- orthorhombic PdNi3La4 (Pmm2): r²SCAN interband ε2 (3 eV) 13, interband ε2 (5 eV) 6.3
- tetragonal AgPd2Mg2Sc5 (P4/mbm): r²SCAN interband ε2 (0.5 eV) 81, interband ε2 (0.75 eV) 53, interband ε2 (1 eV) 33, interband ε2 (1.25 eV) 22, interband ε2 (1.5 eV) 17, interband ε2 (2 eV) 15
- monoclinic AuSb4 (P2_1/c): r²SCAN+rVV10 interband ε2 (3 eV) 21, interband ε2 (5 eV) 5.9
- Ni4Ga3 (R-3): r²SCAN interband ε2 (0.5 eV) 70, interband ε2 (0.75 eV) 28, interband ε2 (1 eV) 19, interband ε2 (1.25 eV) 15, interband ε2 (1.5 eV) 12, interband ε2 (2 eV) 10
- tetragonal Sn3AuK (I4mm): r²SCAN interband ε2 (0.5 eV) 49, interband ε2 (0.75 eV) 38, interband ε2 (1 eV) 23, interband ε2 (1.25 eV) 17, interband ε2 (1.5 eV) 13, interband ε2 (2 eV) 12
- rhombohedral Cu3Ir (R-3m): r²SCAN interband ε2 (0.5 eV) 80, interband ε2 (0.75 eV) 38, interband ε2 (1 eV) 33, interband ε2 (1.25 eV) 25, interband ε2 (1.5 eV) 22, interband ε2 (2 eV) 20
- InVF2 (R-3m): r²SCAN+U+rVV10 interband ε2 (0.5 eV) 12, interband ε2 (0.75 eV) 13, interband ε2 (1 eV) 8.7, interband ε2 (1.25 eV) 3.0, interband ε2 (1.5 eV) 2.0, interband ε2 (2 eV) 1.1
- hexagonal Sn2Pd6Se (P-62m): r²SCAN interband ε2 (0.5 eV) 83, interband ε2 (0.75 eV) 65, interband ε2 (1 eV) 44, interband ε2 (1.25 eV) 31, interband ε2 (1.5 eV) 26, interband ε2 (2 eV) 15